First-principles data

At the PBEsol on r²SCAN geometries level, one impact of a neutral 25 eV Ar atom on clean Si(100)-p(2×2) asymmetric-dimer surface after addition of 13.5 F/nm² (incident along the normal, aimed at a point 0.1 Å from the middle of the widest gap between the top atoms, on a line that passes 1.44 Å from F 0.5 Å below the top and 0.89 Å from Si 3.5 Å below the top, slab at 0 K) (remark: not checked against measurements; a longer run might end differently; one trajectory, not a mean) shows an E(relaxed slab) + E(departed species at rest) − E(initial slab) − E(free projectile) of 1.92 eV.
According to r²SCAN+rVV10 on r²SCAN geometries, one impact of a neutral 25 eV Ar atom on Si0.5Ge0.5(100)-(2×1), with one Cl on each dimer atom (incident along the normal, aimed at a point 0.1 Å from the middle of the widest gap between the top atoms, on a line that passes 1.85 Å from Ge 1.2 Å below the top and 0.23 Å from Ge 2.5 Å below the top, slab at 0 K) (remark: not checked against measurements; one trajectory, not a mean) has an E(relaxed slab) + E(departed species at rest) − E(initial slab) − E(free projectile) of 6.58 eV.
At the RPBE on r²SCAN geometries level, one impact of a neutral 15 eV He atom on clean (100)-oriented tungsten surface (incident along the normal, on a line that passes 1.46 Å from W at the top and 1.59 Å from W at the top, slab at 0 K) (remark: not checked against measurements; one trajectory, not a mean; too near zero to tell its sign) shows an E(relaxed slab) + E(departed species at rest) − E(initial slab) − E(free projectile) of 0.01 eV.
At the r2SCAN level, one impact of a neutral 25 eV Ar atom on HfO₂(-111) (monoclinic, fluorinated, 18.3 F/nm²) (incident along the normal, on a line that passes 1.14 Å from F 1.0 Å above the top and 1.30 Å from Hf 0.5 Å below the top, slab at 0 K) (remark: not checked against measurements; one trajectory, not a mean; too near zero to tell its sign) shows an E(relaxed slab) + E(departed species at rest) − E(initial slab) − E(free projectile) of -0.01 eV.
At the RPBE on r²SCAN geometries level, one impact of a neutral 50 eV Ar atom on clean (111)-oriented copper surface (incident along the normal, on a line that passes 0.71 Å from Cu at the top and 1.90 Å from Cu at the top, slab at 0 K) (remark: not checked against measurements; one trajectory, not a mean) shows an E(relaxed slab) + E(departed species at rest) − E(initial slab) − E(free projectile) of 1.13 eV.